Computed values

At the r2SCAN+rVV10 level, a free-standing (011) film of 8 cation layers cut from polar orthorhombic (Pca21) ZrO2 (polar axis c, with 3 H2O taken up on each face per 38 Å² cell) (remark: not checked against measurements) shows an effective coordination number in cation layer 1, counted from the positively polarized surface of 6.5, an effective coordination number in cation layer 2, counted from the positively polarized surface of 6.8, an effective coordination number in cation layer 3, counted from the positively polarized surface of 6.5, an effective coordination number in cation layer 4, counted from the positively polarized surface of 6.4, an effective coordination number in cation layer 5, counted from the positively polarized surface of 6.4 and an effective coordination number in cation layer 6, counted from the positively polarized surface of 6.5.
According to r2SCAN ΔSCF, the O–vacancy complex (O_N–V_N) in wurtzite gallium(III) nitride in P6₃mc (charge 0, atom: N with 4 Ga at 1.93 to 1.97 Å, 3.2 Å from the defect) (remark: such values missed their lab check) has a N 1s binding energy shift with respect to the pristine bulk of -0.30 eV, an initial-state component of the nitrogen 1s XPS chemical shift, referenced to the defect-free host of -0.19 eV and a ΔEB(N 1s) due to final-state effects (vs. the pristine host) of -0.11 eV.
According to DFT (PBEsol), the A step (close-packed, with a square microfacet) on the (111) surface of CoSi2 (fluorite structure, unreconstructed, terrace ending in a whole Si-Co-Si layer, one layer high, from the vicinal (223) surface with terraces 15.2 Å wide, second lowest-energy edge termination in PBEsol at midway chemical potentials, whose least coordinated atom is Si with 5 neighbours, stoichiometric, mean over the Co atoms with 7 neighbours within 2.76 Å) has an outward displacement from the bulk position normal to the vicinal surface of 0.00 Å, an average relative bond-length change Δd/d_bulk of -0.6 % and a centre of gravity of the occupied d states referenced to the Fermi energy of -2.20 eV.
According to DD-r2SCAN, a S-for-O substitution (S_O) in baddeleyite-type hafnium dioxide (O site in a shell of 3 Hf, mean radius 2.08 Å, charge states 0 and -1 with net moments of 0 μB and 1 μB respectively) has a generalized coordinate change ΔQ, charge states 0/-1 of 2.46 amu^½ Å and a largest atomic displacement between the 0 and -1 charge states of 0.19 Å.
According to r2SCAN-D4//PBE0-D3(BJ), the gas-phase reaction In(NHMe)3 → InH(NHMe)2 + HN=CH2 (remark: not checked against measurements) has a 298 K reaction enthalpy of 97.8 kJ mol⁻¹.
At the DFT (r2SCAN) level, Sc-doped polar orthorhombic ZrO₂ (Pca2₁) with Sc on 6.25% of cation sites and charge-compensating vacancies on 1.56% of O sites ((001)-oriented film at +3% biaxial strain, single Zr₃₀Sc₂O₆₃ special quasirandom structure) (remark: not checked against measurements) shows a computed energy band gap (counting any defect levels) of 3.91 eV.
According to PBEsol ΔSCF on HSE06 geometries, an O atom (bonded to 3 Al at 1.74 to 1.77 Å; 5.3 Å into the amorphous Al2O3 from the interface) in a stack of Al₂O₃/In-terminated InAs(001) (remark: atoms' shifts narrowly missed their lab check; one small model of the interface) has an O 1s core-level shift with respect to the mean binding energy in the a-Al₂O₃ interior of 0.64 eV, a ΔEB(O 1s, initial state) relative to the amorphous Al₂O₃ interior mean of 0.37 eV and a ΔBE(O 1s) from final-state screening (vs. a-Al₂O₃ interior average) of 0.27 eV.
According to DFT (r2SCAN), zinc blende aluminum antimonide has an Al self-force constant (same in all directions) of 8.2 eV/Å².
According to hybrid DFT (HSE06), GaN (wurtzite), Mg content 4.17% and Sn content 4.17% of cation sites (fully relaxed Ga₄₄Mg₂Sn₂N₄₈ supercell, one special quasi-random structure) (remark: this method missed its lab check) has a computed energy band gap (counting any defect levels) of 2.97 eV.
At the BEEF-vdW on rescaled rev-vdW-DF2 geometries level, N in place of one Ir atom 2.3 Å below the Al/Ir-terminated IrAl(110) surface (N relaxes off the site) (remark: the same calculation in rev-vdW-DF2 missed its lab check on pure metals) shows an E_form(N_Ir) with respect to NH₃(g) − 3/2 H₂(g) and solid Ir of 3.56 eV and a seg. energy (ref. like site at depth 4.4 Å, negative favors this site) of -0.38 eV.
According to DFT (r2SCAN), the 28 In atoms in amorphous 2:2:1 indium-gallium-zinc oxide (undefected host, quenched structure no. 5) (remark: not checked against measurements; a learned potential made the glass) has a mean initial-state ΔEB(In 1s) for the 16 sites with In–O coordination number 5 (zero at the mean of all In sites) of 0.12 eV and a mean initial-state ΔEB(In 1s) for the 12 sites with In–O coordination number 6 (zero at the mean of all In sites) of -0.16 eV.
At the LAK on r2SCAN geometries level, a hydroxyl's H at interstitial H (charge -1; with two electrons trapped on metals) in amorphous ternary oxide containing indium and zinc in a mole ratio of 1 to 1 (remark: such values missed their lab check, which had only other elements; a learned potential made the glass; most sites may ionize in a larger cell; some sites aren't minima in HSE06; most sites include a lasting rearrangement of the glass; most sites are probably less stable than at charge +1) shows a ²H quadrupole coupling e²qQ/h (C_Q), average magnitude over 16 sites of 0.225 MHz, a ²H C_Q magnitude (min. of 16 sites) of 0.127 MHz, a largest ²H NMR quadrupolar coupling magnitude C_Q in a set of 16 sites of 0.291 MHz, a site-to-site variation in the absolute ²H quadrupole coupling constant C_Q (1σ, 16 sites) of 0.060 MHz, an avg. absolute ²H QCC (C_Q, 6 sites, attached O bonded to 2 In + 1 Zn) of 0.216 MHz and a size of the quadrupole coupling C_Q of ²H (mean over the 5 sites where its O is bonded to 3 In) of 0.253 MHz.
According to PBE0-D3(BJ)//ωB97X-D3(BJ), the reactant complex of the gas-phase ligand exchange Ir(MeCp)(chd) + AlH3 → IrH(chd) + AlH2(MeCp) (singlet; chd: 1,3-cyclohexadiene) (remark: not checked against measurements) has an enthalpy relative to the separated reactants at 298 K of -61.2 kJ mol⁻¹.
According to PBE0-D3(BJ) on r2SCAN+rVV10 geometries, one Cl2 molecule in FSG (SiOF) with 7 at.% F (modeled as Si₃₆F₈O₆₈) (at the bottleneck of one cell, in a ring of 11 Si and 11 O atoms, centered 1.98 Å from the nearest atom of the unperturbed glass, shortest contact Cl–F 2.76 Å) (remark: not checked against measurements; the glass is a bond-switching model) has an activation energy of permeability (peak of the lowest-barrier path across the glass, gas-phase reference) of 1.22 eV and a diffusion energy barrier ΔE_diff (top of the easiest pathway through the glass, with the lowest-energy site as zero) of 1.58 eV.
At the r2SCAN+rVV10 level, Pca2₁ HfO₂ with Lu on 12.5% and Nb on 12.5% of the cation sites (fully relaxed Hf₂₄Lu₄Nb₄O₆₄ supercell, one special quasi-random structure) shows a ρ of 9.952 g/cm³ and an effective polar-mode frequency of 301 1/cm.
According to HISS, a P-for-O substitution (P_O) in IGZO (InGaZnO₄) in P2/m (ordered-cation model, O site with local environment Ga×2, Zn×2, mean 2.03 Å, N↑ − N↓ equivalent to 1 μB at q = +2 and 0 μB at q = +1) (remark: one charge is never the lowest (negative U)) has a generalized coordinate change ΔQ, charge states +2/+1 of 3.40 amu^½ Å and a largest atomic displacement between the +2 and +1 charge states of 0.16 Å.